Formula  Space group  Case  Method  Remark  Result
antipolar o-ZrO2 (Pbca) with Sn substituted at 3.12% of the cation sites  -  fully relaxed, single Zr31SnO64 SQS  r2SCAN+rVV10  -  average QTAIM atomic charge of Sn 2.60 e; average QTAIM atomic charge of Zr 2.69 e; average QTAIM atomic charge of O -1.34 e
O vacancy near the interface of monoclinic HfO2(001) on amorphous SiO2  -  d = 0.2 Å from interface 1 into m-HfO2  r²SCAN  one site in one model; a metastable level in HSE06; the same calculation in HSE06 missed its lab check  thermodynamic transition level ε(+1/0) referenced to the valence band maximum of monoclinic HfO2 1.97 eV
amorphous hydrogenated silicon-rich nitride (SiN:H) with 13 atomic percent hydrogen (simulation cell Si52N56H16)  -  reaction Si-N + HF → Si-F + H-N of one molecule with one Si-N bond, N bound to 3 Si is displaced from Si with 1 H and 3 N ligands, at a single representative 1.71 Å bond forming Si–N–Si angles of 115° and 118°  PBE0-D3(BJ) on r2SCAN+rVV10 geometries  the same calculation in r2SCAN+rVV10 missed its lab check on reaction energies; the glass is a bond-switching model; the attacked bond doesn't fully break  E(product) − E(empty glass) − E(free molecule) 0.87 eV
first-order saddle point on the gas-phase ligand-exchange pathway from SnCl4 + BH3 to SnHCl3 + BH2Cl  -  on the singlet surface  ωB97X-D3(BJ)  -  interatomic distance R(B-Cl) of the incipient bond 2.01 Å; Mayer bond order (MBO) of the B–Cl bond being formed 0.72
InGaZnO4  P2/m  vacancy of O next to a vacancy of Zn, Ga and Zn ordered in rows, charge +1, spin 1/2, on the O site with 2 Ga and 2 Zn at a mean 1.99 Å, about C1 symmetry, nucleus: O with 2 Ga at 1.84 Å and 1 Zn at 2.20 Å, 3.01 Å from the atom with the most spin  HSE06  -  smallest-magnitude principal value of the ¹⁷O hyperfine tensor -0.50 MHz; oxygen-17 hyperfine interaction tensor eigenvalue with the middle absolute value -0.52 MHz; oxygen-17 hyperfine interaction tensor eigenvalue farthest from zero -24.0 MHz; A_iso^core(¹⁷O) 6.54 MHz
clean ruthenium (0001) surface  -  reaction Ru(tmm)(CO)3 → Ru(tmm)(CO)2* + CO* (Ru(tmm)(CO)3 = tricarbonyl(trimethylenemethane)ruthenium) at a full inhibitor layer of trimethoxy(propyl)silane (bound by Si(nPr)(OMe)3 → SiC6H15O3* + ½ H2; 1.9 per nm²), less one molecule per cell,, 1.57 nm² supercell, gas pressure 10 Pa  transition-state theory on rev-vdW-DF2//r2SCAN+rVV10  not checked against measurements; other bonds change too; with estimated vibrations  log10(k_−1/s⁻¹) for the reverse step at 250 °C 11.6; lg of the reactive collision probability at the surface at 250 °C 0.0
hydroxylated monoclinic ZrO2(-111), with 4.5 bridging OH per nm²  -  reaction Ru(chd)(CO)3 → RuC9H8O3* (in which its C bonds to the surface's O; Ru(chd)(CO)3 = tricarbonyl(1,3-cyclohexadiene)ruthenium), 1.33 nm² cell, gas at 10 Pa  transition-state theory on r2SCAN+rVV10  this method missed its lab check on sticking probabilities; the product can fall back, so it assumes a further step that takes 1 s; with estimated vibrations  log10 of the net rate per site in s⁻¹ at 150 °C, ignoring competing reactions -9.8; log10 of the net rate per site in s⁻¹ at 250 °C, ignoring competing reactions -11.0; log10 of the net rate per site in s⁻¹ at 350 °C, ignoring competing reactions -11.9; log10 of the net rate per site in s⁻¹ at 450 °C, ignoring competing reactions -12.5
zinc oxide  -  (N_O + In_Zn) complex, charge 0, atom: In with 1 N at 2.04 Å and 3 O at 2.09 Å, part of the defect  r2SCAN ΔSCF  such values missed their lab check, which had only other elements  In 3d XPS chemical shift vs. In on the Zn site (q = +1) -1.02 eV; initial-state In 3d binding-energy shift with respect to the In_Zn defect with charge +1 -0.89 eV; core-hole screening contribution to the In 3d binding-energy shift with respect to substitutional In_Zn with charge +1 -0.13 eV
RuSi  Pm-3m  Ti on Ru's site  PBEsol  not checked against measurements; it's magnetic in only some functionals  defect formation energy relative to the lowest-energy Ti site at the Ru-rich limit where a native defect becomes spontaneous 2.38 eV; defect formation energy relative to the lowest-energy Ti site at the Si-rich limit where a native defect becomes spontaneous 0.00 eV; ΔEf relative to the most stable Ti site (midpoint chemical potentials) 0.82 eV
Al–Ge co-doped polar o-phase ZrO2 (Pca2_1) with Al on 12.5% and Ge on 6.25% of cation sites, compensated by vacancies on 3.12% of O sites  -  0 GPa, Zr26Al4Ge2O62 quasirandom supercell, single configuration, single domain, 1-axis on the long axis, 3-axis on the polarization vector as defined from cubic fluorite  LDA  not checked against measurements; the polar phase is strongly distorted; uncertain, as one strain is very soft  d33 piezoelectric coefficient -6.5 pm/V; d31 piezoelectric coefficient -0.2 pm/V; d32 piezoelectric coefficient -3.6 pm/V; d15 piezoelectric coefficient 9.4 pm/V; d24 piezoelectric coefficient 21.9 pm/V
the aqueous equilibrium [Zn(C5H7O2)(H2O)4]⁺ ⇌ [Zn(C5H7O2)(OH)(H2O)3] + H⁺  -  ligand, in any protonation state: acetylacetonate  ωB97M-V/C-PCM//B3LYP-D4 with no outer waters and a literature proton hydration energy  the same calculation in ωB97M-V/SMD missed its lab check  pKa value at 25 °C 10.1
Si–Sn bond cleavage in SiH3-SnH3 (a cluster model of SiGeSn) by F⁻ in aqueous solution  -  3 extra explicit H2O, [etchant] = 1 M, associative pathway  LC-ωPBE-D3(BJ)/SMD//B3LYP-D4  this method missed its lab check; the change with temperature is unreliable  log₁₀(k_TST/s⁻¹) per bond (80 °C, [etchant] = 1 M) 0.1